Relaxed structures from a DFT study of Os on Re's site at the I2 stacking fault on (0001) in Re (P63/mmc)

They can include metastable forms and reference structures, such as a clean host or a free molecule. Learned potentials proposed many of the starting structures, and made any amorphous part.

A guest at one site (OsRe143), relaxed in r2SCAN:
144
Lattice="8.2762 -4.7783 0 0 9.5565 0 -1.3794 -0.7964 26.7764" pbc="T T T"
Re 6.894 -3.983 2.228
Re 2.756 -1.595 2.227
Re 5.514 -1.594 2.233
Re 1.377 0.795 2.235
Re 4.136 0.795 2.228
Re 6.894 0.795 2.228
Re -0.003 3.184 2.227
Re 2.756 3.184 2.228
Re 5.515 3.184 2.233
Re 1.377 5.573 2.233
Re 4.135 5.573 2.228
Re -0.003 7.962 2.228
Re 4.139 -2.388 4.456
Re 6.899 -2.388 4.456
Re 0.001 0.001 4.454
Re 2.762 0.001 4.454
Re 5.519 0.003 4.456
Re 1.381 2.391 4.454
Re 4.14 2.39 4.457
Re 6.9 2.39 4.456
Re 0.001 4.778 4.456
Re 2.762 4.779 4.456
Re 5.52 4.781 4.456
Re 1.381 7.169 4.456
Re 6.895 -3.982 6.696
Re 2.756 -1.594 6.696
Re 5.514 -1.593 6.688
Re 1.377 0.795 6.686
Re 4.135 0.796 6.696
Re 6.895 0.795 6.698
Re -0.003 3.183 6.696
Re 2.757 3.183 6.696
Re 5.517 3.185 6.689
Re 1.378 5.572 6.688
Re 4.136 5.574 6.698
Re -0.001 7.962 6.696
Re 4.137 -2.387 8.909
Re 6.892 -2.383 8.908
Re 0.004 0.003 8.912
Re 2.759 0.003 8.912
Re 5.517 0.004 8.91
Re 1.382 2.388 8.912
Re 4.148 2.395 8.907
Re 6.903 2.391 8.909
Re 0.001 4.777 8.909
Re 2.762 4.776 8.91
Re 5.522 4.782 8.909
Re 1.382 7.161 8.908
Os 1.379 0.796 11.148
Re 6.91 -3.985 11.157
Re 2.753 -1.58 11.157
Re 5.518 -1.594 11.162
Re 4.124 0.793 11.157
Re 6.896 0.796 11.157
Re 0.009 3.174 11.157
Re 2.749 3.175 11.157
Re 5.515 3.184 11.162
Re 1.379 5.576 11.162
Re 4.138 5.574 11.157
Re 0.004 7.977 11.157
Re 5.521 -3.189 13.374
Re 1.379 -0.786 13.366
Re 4.146 -0.8 13.379
Re 6.902 -0.797 13.374
Re 0.008 1.588 13.366
Re 2.751 1.588 13.366
Re 5.514 1.588 13.374
Re 1.38 3.99 13.379
Re 4.133 3.981 13.374
Re 6.889 3.977 13.38
Re -0.002 6.376 13.374
Re 2.76 6.376 13.374
Re 4.133 -2.391 15.626
Re 6.893 -2.39 15.63
Re -0.004 -0.002 15.625
Re 2.757 -0.002 15.626
Re 5.514 0 15.627
Re 1.377 2.389 15.626
Re 4.137 2.389 15.629
Re 6.896 2.387 15.627
Re -0.004 4.775 15.626
Re 2.757 4.775 15.627
Re 5.516 4.779 15.627
Re 1.377 7.164 15.63
Re 5.519 -3.184 17.843
Re 1.381 -0.795 17.841
Re 4.14 -0.795 17.84
Re 6.899 -0.796 17.843
Re 0.002 1.594 17.841
Re 2.761 1.594 17.84
Re 5.519 1.595 17.843
Re 1.381 3.982 17.84
Re 4.141 3.983 17.843
Re 6.9 3.984 17.84
Re 0.002 6.371 17.843
Re 2.76 6.372 17.843
Re 4.136 -2.39 20.083
Re 6.895 -2.39 20.08
Re -0.002 -0.001 20.082
Re 2.757 -0.001 20.08
Re 5.516 -0.001 20.081
Re 1.378 2.388 20.08
Re 4.136 2.388 20.082
Re 6.895 2.388 20.08
Re -0.002 4.777 20.083
Re 2.757 4.777 20.081
Re 5.516 4.777 20.08
Re 1.378 7.167 20.08
Re 5.521 -3.184 22.306
Re 1.383 -0.795 22.306
Re 4.141 -0.794 22.306
Re 6.899 -0.795 22.307
Re 0.003 1.595 22.306
Re 2.761 1.594 22.306
Re 5.521 1.595 22.306
Re 1.383 3.983 22.306
Re 4.141 3.984 22.306
Re 6.9 3.983 22.306
Re 0.003 6.373 22.306
Re 2.761 6.372 22.307
Re 4.135 -2.391 24.54
Re 6.894 -2.391 24.545
Re -0.003 -0.002 24.541
Re 2.756 -0.002 24.545
Re 5.514 -0.002 24.544
Re 1.376 2.387 24.545
Re 4.135 2.387 24.541
Re 6.894 2.387 24.544
Re -0.003 4.777 24.54
Re 2.756 4.776 24.544
Re 5.514 4.776 24.544
Re 1.377 7.166 24.545
Re 2.763 -3.183 26.769
Re 5.52 -3.183 26.769
Re -1.376 -0.794 26.77
Re 1.382 -0.794 26.77
Re 4.142 -0.795 26.769
Re 0.003 1.594 26.77
Re 2.763 1.595 26.769
Re 5.52 1.595 26.769
Re -1.376 3.984 26.769
Re 1.382 3.984 26.769
Re 4.141 3.983 26.769
Re 0.003 6.372 26.769

A guest at one site (OsRe143), relaxed in r2SCAN:
144
Lattice="8.2762 -4.7783 0 0 9.5565 0 -1.3794 -0.7964 26.7764" pbc="T T T"
Re 6.894 -3.983 2.232
Re 2.756 -1.594 2.234
Re 5.516 -1.594 2.232
Re 1.378 0.796 2.232
Re 4.135 0.794 2.231
Re 6.894 0.796 2.231
Re -0.002 3.184 2.234
Re 2.755 3.184 2.231
Re 5.516 3.184 2.234
Re 1.378 5.574 2.232
Re 4.136 5.572 2.231
Re -0.002 7.961 2.232
Re 0.002 0.001 4.442
Re 4.14 -2.388 4.453
Re 6.9 -2.388 4.457
Re 2.76 0.001 4.457
Re 5.52 0.001 4.456
Re 1.381 2.39 4.457
Re 4.141 2.391 4.453
Re 6.899 2.392 4.457
Re 0.002 4.779 4.453
Re 2.761 4.78 4.456
Re 5.521 4.779 4.457
Re 1.382 7.17 4.457
Re 6.898 -3.985 6.71
Re 2.763 -1.597 6.69
Re 5.519 -1.595 6.693
Re 1.374 0.793 6.71
Re 4.134 0.793 6.694
Re 6.894 0.799 6.694
Re -0.001 3.192 6.69
Re 2.753 3.184 6.694
Re 5.509 3.181 6.69
Re 1.379 5.577 6.693
Re 4.139 5.571 6.694
Re -0.002 7.967 6.71
Re 4.137 -2.385 8.908
Re 6.894 -2.396 8.903
Os 0.002 0.001 8.9
Re 2.757 0.01 8.903
Re 5.52 0.001 8.907
Re 1.387 2.383 8.903
Re 4.144 2.393 8.908
Re 6.908 2.39 8.903
Re 0.003 4.775 8.908
Re 2.761 4.78 8.907
Re 5.524 4.788 8.903
Re 1.373 7.169 8.903
Re 6.904 -3.987 11.143
Re 1.371 0.792 11.143
Re -0.001 7.972 11.143
Re 2.764 -1.596 11.162
Re 5.52 -1.594 11.158
Re 4.135 0.793 11.158
Re 6.896 0.8 11.157
Re 0 3.191 11.162
Re 2.754 3.184 11.158
Re 5.511 3.182 11.162
Re 1.38 5.578 11.158
Re 4.14 5.572 11.157
Re 5.517 -3.185 13.376
Re 1.38 -0.796 13.37
Re 4.138 -0.796 13.376
Re 6.896 -0.797 13.376
Re 0.001 1.593 13.37
Re 2.76 1.593 13.376
Re 5.518 1.593 13.376
Re 1.38 3.982 13.376
Re 4.138 3.983 13.376
Re 6.897 3.982 13.37
Re 0 6.37 13.376
Re 2.758 6.371 13.376
Re 4.135 -2.391 15.625
Re 6.894 -2.391 15.625
Re -0.003 -0.002 15.624
Re 2.755 -0.001 15.626
Re 5.514 -0.002 15.626
Re 1.376 2.387 15.626
Re 4.136 2.388 15.625
Re 6.894 2.388 15.626
Re -0.003 4.776 15.625
Re 2.756 4.776 15.626
Re 5.515 4.777 15.626
Re 1.376 7.166 15.625
Re 5.519 -3.184 17.843
Re 1.381 -0.795 17.842
Re 4.139 -0.795 17.844
Re 6.898 -0.796 17.844
Re 0.002 1.594 17.842
Re 2.761 1.594 17.844
Re 5.519 1.594 17.843
Re 1.381 3.983 17.844
Re 4.14 3.983 17.843
Re 6.898 3.983 17.843
Re 0.002 6.372 17.843
Re 2.76 6.372 17.844
Re 4.136 -2.39 20.081
Re 6.894 -2.391 20.081
Re -0.002 -0.001 20.08
Re 2.756 -0.001 20.08
Re 5.515 -0.001 20.08
Re 1.377 2.388 20.08
Re 4.136 2.388 20.082
Re 6.895 2.388 20.08
Re -0.002 4.777 20.081
Re 2.757 4.777 20.08
Re 5.515 4.777 20.08
Re 1.377 7.166 20.081
Re 5.52 -3.184 22.308
Re 1.382 -0.795 22.308
Re 4.141 -0.795 22.307
Re 6.899 -0.795 22.306
Re 0.003 1.594 22.308
Re 2.761 1.594 22.306
Re 5.52 1.594 22.308
Re 1.382 3.983 22.307
Re 4.141 3.984 22.308
Re 6.899 3.983 22.304
Re 0.003 6.372 22.308
Re 2.761 6.372 22.306
Re 4.135 -2.391 24.543
Re 6.894 -2.39 24.544
Re -0.003 -0.002 24.546
Re 2.756 -0.001 24.544
Re 5.515 -0.002 24.544
Re 1.377 2.387 24.544
Re 4.135 2.387 24.543
Re 6.894 2.388 24.547
Re -0.003 4.776 24.543
Re 2.756 4.777 24.544
Re 5.515 4.776 24.547
Re 1.377 7.166 24.544
Re 2.762 -3.183 26.772
Re 5.521 -3.183 26.767
Re -1.376 -0.794 26.773
Re 1.383 -0.794 26.767
Re 4.142 -0.795 26.769
Re 0.004 1.595 26.767
Re 2.762 1.595 26.772
Re 5.521 1.595 26.767
Re -1.376 3.984 26.772
Re 1.383 3.984 26.769
Re 4.141 3.984 26.767
Re 0.003 6.373 26.767

A guest at one site (OsRe143), relaxed in r2SCAN:
144
Lattice="8.2762 -4.7783 0 0 9.5565 0 -1.3794 -0.7964 26.7764" pbc="T T T"
Re 6.895 -3.983 2.234
Re 2.755 -1.594 2.234
Re 5.514 -1.594 2.227
Re 1.376 0.795 2.228
Re 4.135 0.795 2.234
Re 6.894 0.795 2.232
Re -0.003 3.183 2.234
Re 2.756 3.183 2.234
Re 5.515 3.184 2.227
Re 1.377 5.573 2.227
Re 4.135 5.573 2.232
Re -0.002 7.963 2.234
Re 4.137 -2.387 4.456
Re 6.893 -2.385 4.45
Re 0.005 0.003 4.466
Re 2.758 0.003 4.466
Re 5.516 0.004 4.456
Re 1.381 2.387 4.466
Re 4.146 2.394 4.451
Re 6.903 2.391 4.456
Re 0.001 4.776 4.456
Re 2.761 4.776 4.456
Re 5.522 4.782 4.456
Re 1.381 7.162 4.45
Re 6.902 -3.99 6.691
Re 2.759 -1.584 6.691
Re 5.519 -1.596 6.692
Os 1.378 0.796 6.696
Re 4.129 0.788 6.691
Re 6.895 0.795 6.689
Re 0.008 3.181 6.691
Re 2.748 3.182 6.691
Re 5.511 3.182 6.692
Re 1.378 5.578 6.692
Re 4.136 5.574 6.689
Re -0.004 7.972 6.691
Re 4.138 -2.387 8.905
Re 6.895 -2.385 8.909
Re 0.003 0.002 8.893
Re 2.761 0.002 8.893
Re 5.518 0.003 8.904
Re 1.382 2.39 8.893
Re 4.146 2.394 8.909
Re 6.902 2.391 8.904
Re 0.002 4.777 8.905
Re 2.762 4.777 8.904
Re 5.522 4.782 8.904
Re 1.382 7.163 8.909
Re 6.898 -3.982 11.154
Re 2.758 -1.592 11.154
Re 5.518 -1.593 11.156
Re 1.379 0.796 11.161
Re 4.137 0.797 11.154
Re 6.897 0.796 11.156
Re 0 3.184 11.154
Re 2.758 3.184 11.154
Re 5.517 3.185 11.156
Re 1.379 5.575 11.156
Re 4.138 5.575 11.156
Re 0.001 7.964 11.154
Re 5.518 -3.186 13.374
Re 1.379 -0.796 13.374
Re 4.138 -0.796 13.374
Re 6.898 -0.797 13.374
Re 0 1.592 13.374
Re 2.759 1.593 13.375
Re 5.517 1.593 13.375
Re 1.38 3.981 13.374
Re 4.138 3.981 13.375
Re 6.897 3.982 13.373
Re 0 6.372 13.374
Re 2.759 6.372 13.374
Re 4.136 -2.391 15.627
Re 6.894 -2.391 15.626
Re -0.003 -0.001 15.627
Re 2.756 -0.002 15.626
Re 5.515 -0.002 15.627
Re 1.377 2.388 15.626
Re 4.135 2.387 15.627
Re 6.894 2.388 15.626
Re -0.003 4.777 15.627
Re 2.756 4.777 15.627
Re 5.515 4.776 15.626
Re 1.377 7.166 15.626
Re 5.519 -3.185 17.844
Re 1.381 -0.795 17.843
Re 4.14 -0.795 17.843
Re 6.899 -0.795 17.844
Re 0.002 1.594 17.843
Re 2.761 1.594 17.844
Re 5.52 1.594 17.844
Re 1.382 3.983 17.843
Re 4.14 3.983 17.844
Re 6.898 3.983 17.843
Re 0.002 6.372 17.844
Re 2.76 6.372 17.844
Re 4.136 -2.39 20.08
Re 6.895 -2.39 20.083
Re -0.002 -0.001 20.079
Re 2.757 -0.001 20.082
Re 5.515 -0.001 20.082
Re 1.377 2.388 20.082
Re 4.136 2.388 20.08
Re 6.895 2.388 20.082
Re -0.002 4.777 20.08
Re 2.757 4.777 20.082
Re 5.516 4.777 20.082
Re 1.377 7.166 20.083
Re 5.52 -3.184 22.307
Re 1.382 -0.795 22.309
Re 4.141 -0.795 22.308
Re 6.9 -0.794 22.308
Re 0.003 1.594 22.309
Re 2.762 1.595 22.307
Re 5.52 1.595 22.308
Re 1.382 3.984 22.308
Re 4.141 3.983 22.308
Re 6.9 3.984 22.309
Re 0.003 6.372 22.307
Re 2.762 6.373 22.308
Re 4.135 -2.391 24.547
Re 6.894 -2.391 24.543
Re 2.756 -0.002 24.543
Re 5.514 -0.002 24.543
Re 1.376 2.387 24.543
Re 4.135 2.387 24.547
Re 6.893 2.387 24.543
Re -0.003 4.777 24.547
Re 2.756 4.777 24.543
Re 5.514 4.776 24.543
Re 1.376 7.166 24.543
Re -0.003 -0.002 24.55
Re 2.76 -3.184 26.772
Re 5.52 -3.184 26.772
Re -1.377 -0.795 26.77
Re 1.383 -0.795 26.769
Re 4.141 -0.793 26.772
Re 0.003 1.595 26.769
Re 2.762 1.595 26.772
Re 5.522 1.594 26.772
Re -1.377 3.982 26.772
Re 1.383 3.983 26.772
Re 4.142 3.985 26.772
Re 0.003 6.373 26.772

A guest at one site (OsRe143), relaxed in r2SCAN:
144
Lattice="8.2762 -4.7783 0 0 9.5565 0 -1.3794 -0.7964 26.7764" pbc="T T T"
Re 0.006 0.003 0.007
Re 2.759 0.003 0.007
Re 1.382 2.388 0.007
Re 6.901 -3.989 2.228
Re 2.758 -1.585 2.228
Re 5.518 -1.596 2.228
Os 1.377 0.795 2.23
Re 4.129 0.789 2.228
Re 6.894 0.795 2.228
Re 0.006 3.181 2.228
Re 2.748 3.181 2.228
Re 5.512 3.182 2.228
Re 1.377 5.577 2.228
Re 4.136 5.573 2.228
Re -0.004 7.971 2.228
Re 0.005 0.003 4.438
Re 2.759 0.002 4.438
Re 1.381 2.388 4.438
Re 4.137 -2.387 4.452
Re 6.894 -2.385 4.456
Re 5.517 0.004 4.452
Re 4.146 2.394 4.456
Re 6.903 2.392 4.451
Re 0.002 4.776 4.452
Re 2.762 4.776 4.452
Re 5.523 4.782 4.451
Re 1.382 7.162 4.456
Re 6.896 -3.982 6.687
Re 2.756 -1.594 6.687
Re 5.515 -1.593 6.689
Re 1.378 0.795 6.694
Re 4.135 0.796 6.687
Re 6.895 0.795 6.688
Re -0.002 3.183 6.687
Re 2.757 3.183 6.687
Re 5.516 3.185 6.69
Re 1.378 5.573 6.689
Re 4.136 5.574 6.688
Re -0.001 7.963 6.687
Re 4.14 -2.388 8.905
Re 6.899 -2.387 8.903
Re 0.002 0.001 8.905
Re 2.761 0.001 8.905
Re 5.52 0.002 8.905
Re 1.382 2.391 8.905
Re 4.141 2.391 8.903
Re 6.9 2.391 8.905
Re 0.002 4.779 8.905
Re 2.762 4.779 8.905
Re 5.52 4.78 8.905
Re 1.382 7.168 8.903
Re 6.896 -3.982 11.158
Re 2.758 -1.593 11.158
Re 5.517 -1.593 11.157
Re 1.379 0.796 11.154
Re 4.138 0.796 11.158
Re 6.896 0.796 11.156
Re 0 3.185 11.158
Re 2.758 3.186 11.158
Re 5.517 3.185 11.157
Re 1.379 5.574 11.157
Re 4.137 5.574 11.156
Re -0.001 7.963 11.158
Re 5.518 -3.185 13.376
Re 1.38 -0.796 13.375
Re 4.139 -0.796 13.376
Re 6.897 -0.796 13.376
Re 0.001 1.593 13.375
Re 2.759 1.593 13.375
Re 5.518 1.593 13.376
Re 1.38 3.982 13.376
Re 4.139 3.982 13.376
Re 6.897 3.982 13.376
Re 0 6.371 13.376
Re 2.759 6.371 13.376
Re 4.136 -2.391 15.627
Re 6.894 -2.39 15.628
Re -0.002 -0.001 15.627
Re 2.756 -0.001 15.628
Re 5.515 -0.001 15.628
Re 1.377 2.387 15.628
Re 4.136 2.388 15.627
Re 6.894 2.388 15.628
Re -0.003 4.777 15.627
Re 2.756 4.777 15.628
Re 5.515 4.777 15.628
Re 1.377 7.166 15.628
Re 5.519 -3.184 17.845
Re 1.381 -0.795 17.847
Re 4.14 -0.795 17.845
Re 6.899 -0.795 17.845
Re 0.002 1.594 17.847
Re 2.76 1.594 17.845
Re 5.519 1.594 17.846
Re 1.381 3.983 17.845
Re 4.14 3.983 17.846
Re 6.899 3.983 17.847
Re 0.002 6.372 17.845
Re 2.761 6.372 17.845
Re 4.136 -2.391 20.083
Re 6.895 -2.39 20.082
Re -0.002 -0.001 20.086
Re 2.757 -0.002 20.082
Re 5.515 -0.001 20.083
Re 1.377 2.388 20.082
Re 4.135 2.388 20.084
Re 6.894 2.388 20.082
Re -0.002 4.777 20.083
Re 2.756 4.777 20.083
Re 5.515 4.777 20.082
Re 1.377 7.166 20.082
Re 5.52 -3.184 22.312
Re 1.382 -0.795 22.308
Re 4.14 -0.794 22.31
Re 6.899 -0.796 22.31
Re 0.002 1.594 22.308
Re 2.761 1.594 22.312
Re 5.521 1.594 22.31
Re 1.383 3.983 22.31
Re 4.141 3.984 22.31
Re 6.899 3.983 22.309
Re 0.003 6.372 22.312
Re 2.76 6.373 22.31
Re 4.134 -2.391 24.543
Re 6.893 -2.392 24.547
Re -0.004 -0.002 24.542
Re 2.754 -0.001 24.547
Re 5.514 -0.002 24.546
Re 1.376 2.386 24.547
Re 4.135 2.388 24.543
Re 6.895 2.388 24.547
Re -0.003 4.776 24.543
Re 2.755 4.776 24.546
Re 5.515 4.777 24.547
Re 1.375 7.166 24.547
Re 2.758 -3.183 26.771
Re 5.515 -3.18 26.766
Re 4.138 -0.792 26.771
Re 2.768 1.598 26.766
Re 5.524 1.596 26.771
Re -1.377 3.98 26.771
Re 1.383 3.98 26.771
Re 4.144 3.986 26.771
Re 0.003 6.366 26.766

A guest at one site (OsRe143), relaxed in r2SCAN:
144
Lattice="8.2762 -4.7783 0 0 9.5565 0 -1.3794 -0.7964 26.7764" pbc="T T T"
Re 6.897 -3.985 2.213
Re 2.762 -1.598 2.231
Re 5.518 -1.595 2.225
Re 1.374 0.793 2.213
Re 4.132 0.792 2.225
Re 6.893 0.799 2.226
Re -0.003 3.191 2.231
Re 2.752 3.183 2.225
Re 5.509 3.181 2.231
Re 1.378 5.577 2.225
Re 4.138 5.571 2.226
Re -0.002 7.965 2.213
Re 6.9 -2.388 4.45
Re 2.76 0.001 4.45
Re 1.38 2.39 4.45
Re 6.899 2.392 4.45
Re 5.521 4.779 4.45
Re 1.382 7.169 4.45
Re 4.141 -2.388 4.454
Re 0.002 0.001 4.456
Re 5.52 0.002 4.451
Re 4.14 2.39 4.454
Re 0.002 4.78 4.454
Re 2.761 4.779 4.451
Re 6.895 -3.983 6.69
Re 2.757 -1.594 6.686
Re 5.517 -1.594 6.688
Re 1.378 0.796 6.689
Re 4.136 0.794 6.688
Re 6.894 0.796 6.688
Re -0.002 3.185 6.686
Re 2.756 3.185 6.688
Re 5.516 3.185 6.686
Re 1.378 5.575 6.688
Re 4.137 5.573 6.688
Re -0.002 7.963 6.69
Re 4.141 -2.387 8.905
Re 6.9 -2.388 8.907
Re 0.003 0.002 8.903
Re 2.762 0.002 8.907
Re 5.52 0.002 8.906
Re 1.383 2.391 8.907
Re 4.141 2.391 8.905
Re 6.9 2.391 8.907
Re 0.003 4.78 8.905
Re 2.762 4.78 8.906
Re 5.52 4.78 8.907
Re 1.382 7.169 8.907
Re 6.897 -3.982 11.156
Re 2.759 -1.593 11.158
Re 5.517 -1.593 11.157
Re 1.379 0.796 11.156
Re 4.138 0.797 11.157
Re 6.897 0.796 11.157
Re 0 3.185 11.158
Re 2.759 3.185 11.157
Re 5.517 3.185 11.158
Re 1.379 5.574 11.157
Re 4.138 5.575 11.157
Re 0 7.964 11.156
Re 5.517 -3.186 13.377
Re 1.379 -0.796 13.377
Re 4.138 -0.796 13.377
Re 6.897 -0.797 13.377
Re 0 1.593 13.377
Re 2.759 1.593 13.376
Re 5.517 1.593 13.378
Re 1.38 3.982 13.377
Re 4.138 3.982 13.378
Re 6.897 3.982 13.375
Re 0 6.371 13.377
Re 2.759 6.371 13.377
Re 4.135 -2.391 15.628
Re 6.894 -2.39 15.628
Re -0.003 -0.002 15.63
Re 2.756 -0.001 15.629
Re 5.515 -0.002 15.628
Re 1.377 2.387 15.629
Re 4.135 2.387 15.628
Re 6.894 2.388 15.63
Re -0.003 4.776 15.628
Re 2.756 4.777 15.628
Re 5.515 4.777 15.63
Re 1.377 7.166 15.628
Re 5.519 -3.185 17.845
Re 1.381 -0.795 17.844
Re 4.14 -0.795 17.846
Re 6.899 -0.796 17.847
Re 0.002 1.594 17.844
Re 2.761 1.594 17.848
Re 5.519 1.594 17.845
Re 1.381 3.983 17.846
Re 4.14 3.983 17.845
Re 6.898 3.983 17.85
Re 0.001 6.372 17.845
Re 2.76 6.372 17.847
Re 4.137 -2.39 20.084
Re 6.895 -2.39 20.085
Re -0.002 -0.001 20.083
Re 2.756 -0.002 20.084
Re 5.515 0 20.084
Re 1.376 2.388 20.084
Re 4.136 2.388 20.086
Re 6.895 2.387 20.083
Re -0.002 4.778 20.084
Re 2.757 4.776 20.084
Re 5.515 4.778 20.083
Re 1.377 7.166 20.085
Re 5.521 -3.184 22.312
Re 1.381 -0.795 22.312
Re 4.141 -0.795 22.31
Re 6.899 -0.794 22.308
Re 0.002 1.594 22.312
Re 2.761 1.594 22.308
Re 5.52 1.596 22.312
Re 1.382 3.983 22.31
Re 4.142 3.983 22.312
Re 6.9 3.984 22.303
Re 0.003 6.374 22.312
Re 2.762 6.372 22.308
Re 4.139 -2.392 24.545
Re 6.894 -2.384 24.54
Re 2.753 -0.005 24.545
Re 5.513 0.002 24.545
Re 1.372 2.386 24.545
Re 4.129 2.384 24.54
Re -0.002 4.78 24.545
Re 2.758 4.774 24.545
Re 1.382 7.162 24.54
Re -0.006 -0.004 24.559
Re 6.894 2.39 24.559
Re 5.517 4.775 24.559
Re 2.758 -3.181 26.769
Re 5.518 -3.193 26.769
Os -1.377 -0.795 26.768
Re 1.376 -0.788 26.768
Re 4.141 -0.795 26.77
Re 0.005 1.586 26.768
Re 2.765 1.597 26.769
Re 5.529 1.596 26.769
Re -1.376 3.979 26.769
Re 1.382 3.984 26.77
Re 4.147 3.99 26.769
Re -0.006 6.375 26.769
